Calculated properties

## HfTi3 (P63/mmc)
DFT (r2SCAN) results
transport spin polarization (negative if minority spins dominate): 0.00 %
lowest intraband plasma frequency over all polarization directions: 3.60 eV
maximum plasma frequency over all directions: 3.60 eV
ρλ product: 13.3 10⁻¹⁶ Ω m²
ρλ along the best axis: 12.1 10⁻¹⁶ Ω m²
highest ρλ among the transport axes: 14.1 10⁻¹⁶ Ω m²

## NbAlO3 (P-6m2), (11-20)-oriented surface
DFT (r2SCAN) results
γ_surf: 2.01 J/m2

## AlTiOs2 (Fm-3m), (211)-oriented surface
DFT (PBEsol) results
E_vac − E_F: 4.50 eV

## Sr2PtAu (Fm-3m)
r2SCAN+rVV10 results
magnetization M: 0.00 Bohr magnetons per atom

## Zr3C2Cl2 (P6_3/mmc)
DFT (r2SCAN) results
remark: only rough, in a semimetal
ω_p,mid/ω_p,max (principal values): 1

## BiScTe3 (C2/c), temperature: 600, bands: hse06, carriers: holes, doping: 19
r2SCAN's bands fitted to HSE06's (with spin-orbit coupling) results
E_g of the adopted band structure in HSE06 with spin-orbit interaction: 0.62 eV

## W6MoRe2O24F3 (C2/m)
DFT (r2SCAN) results
formation energy: -2.25 eV/atom

## orthorhombic gadolinium nickelate
r2SCAN+U results
formation energy: -2.45 eV/atom

## MoGeAs (Cm)
hybrid DFT (HSE06) results
formation energy: -0.22 eV/atom

## Pd5B2 (C2/c)
DFT (r2SCAN) results
crystallographic density D_x: 10.56 g cm⁻³
energy relative to competing phases: 8 meV atom⁻¹
cohesive energy (E_coh): 4.95 eV/atom
N(E_F): 0.31 per eV per atom
expt.: density 10.684 g/cm³ (X-ray)

## NaC6 (P6/mmm), spin-orbit: if heavy
linear response in r2SCAN results
electron-phonon interaction constant λ: 0.77

## In5AsP4 (I-4), bands: hse06, direction: fastest, kelvin: 300, field: 100, length: 50, height: 0.57
ensemble Monte Carlo (on r2SCAN's valleys corrected by HSE06, with an input set by hand) results
remark: with an input chosen by hand
electron peak velocity v_peak: 2.54 10⁷ cm/s
field E at which electron v_d reaches 90% of v_max: 6.2 kV/cm
field E_peak of maximum electron drift velocity: 8.5 kV/cm
drop in electron drift velocity from its peak to its value at twice the peak field: 37 %
drift velocity of electrons in an electric field of 100 kV/cm: 0.82 10⁷ cm/s
average electron energy at 100 kV/cm: 0.901 eV

## GaSi2Se (P-3m1)
hybrid DFT (HSE06) results
theoretical direct gap E_g^dir: 1.58 eV

## Zr4Ca3NaN8 (R-3m)
phonons alone in PBEsol, at 300 K results
electron mean free path at 300 K: 5.0 nm

## CdMg2As2 (I4_1/acd), (112)-oriented surface
DFT (r2SCAN) results
γ_surf: 0.49 J/m2

## Sc2Se2S (R-3m)
r2SCAN+rVV10 results
theoretical E_gap: 1.36 eV

## 2H-WSe2 (P63/mmc)
PBEsol, with HSE06's band energies results
percentage of n-type resistivity due to acoustic-phonon scattering, rounded to the nearest 5%: 25 %
electron momentum relaxation time: 58 fs
electron mobility μ_e along the most favorable axis, from full electron–phonon matrix elements: 210 cm² V⁻¹ s⁻¹
thermopower magnitude at an electron density of 10¹⁸ cm⁻³ from the same model: 490 μV/K
HSE06 electron DOS effective mass: 1.64 mₑ
μ_n in the basal plane of a hexagonal, trigonal or tetragonal structure: 200 cm² V⁻¹ s⁻¹

## Ga2Mg3Sr (P6/mmm)
DFT (r2SCAN) results
ω_p,mid/ω_p,max (principal values): 0.85
integrated solar absorptance A_sol of an optically flat surface: 29 %
luminous transmittance in daylight (10 nm film): 29 %
plasmonic quality factor −ε_1/ε_2 at 350 nm: 0.96
reflectance at 350 nm: 64 %
polarization-dependent reflectance difference (350 nm): 5 points

## HoCuAsO (P4/nmm)
DFT (r2SCAN) results
bulk modulus B_0: 91 GPa

## Al3BeZr2 (P6_3/mmc)
r2SCAN with the coupling to phonons results
electronic specific heat coefficient γ calculated with r2SCAN: 7.58 mJ/(mol K²)

## IrYSeS2 (Pnma)
HSE06+D3 results
magnetization M: 0.00 Bohr magnetons per atom

## Ca6Sn2NF (Fm-3m)
perturbation theory (r2SCAN) results
optical dielectric constant (AMSET input): 14.4

## Ir3VTa2Ge3 (Imm2), (101)-oriented surface
DFT (r2SCAN) results
remark: may be polar
γ_surf: 2.14 J/m2

## RhAsSe (P2_13)
r2SCAN+D4 results
volume per atom: 17.5 Å³ per atom

## alpha-lithium metaborate
Boltzmann equation in r2SCAN results
proportion of κ_L due to wave-like phonon tunnelling at 300 K (Boltzmann equation, r2SCAN): 6.00 %
r2SCAN Boltzmann-transport lattice thermal conductivity anisotropy (highest/lowest direction) at 300 K: 3.03
lattice thermal conductivity along the least conductive direction at 300 K (BTE, r2SCAN): 4.70 W/mK
mean fractional phonon linewidth at T = 300 K from r²SCAN Boltzmann transport calculations: 2.50 %
isotropic average of the lattice thermal conductivity at 300 K at the r2SCAN level: 9.7 W/mK

## Pt3Ni3Co2Fe (Pmmm)
DFT (r2SCAN) results
site magnetic moment (max.): 3.45 μ_B
saturation magnetisation μ_0M_s: 1.14 T
absolute value of the spin polarization at E_F: 55 %
energy by which FM order is favored over the best competing order: 11 meV per magnetic atom

## Sr2NiO3 (Immm)
r2SCAN+U results
volume per atom: 14.1 Å³ per atom

## Si5O9(C2O4) (C2)
hybrid DFT (HSE06) results
theoretical E_gap: 5.79 eV

## Sn2Co3V2 (P-4m2)
DFT (r2SCAN) results
site magnetic moment (max.): 1.47 μ_B
saturation magnetisation μ_0M_s: 0.34 T
absolute value of the spin polarization at E_F: 100 %
energy by which FM order is favored over the best competing order: 31 meV per magnetic atom

## RbCs3Te3S3 (P1)
r2SCAN+rVV10 results
crystallographic density D_x: 4.31 g cm⁻³
energy relative to competing phases: 19 meV atom⁻¹
cohesive energy (E_coh): 2.97 eV/atom

## Sn2SbTe2 (R3m)
hybrid DFT (HSE06) results
theoretical E_gap: 0.33 eV

## CrHf2Ge2TaN8 (P222_1)
DFT (PBEsol) results
crystallographic density D_x: 8.95 g cm⁻³
energy relative to competing phases: 80 meV atom⁻¹
N(E_F): 0.12 per eV per atom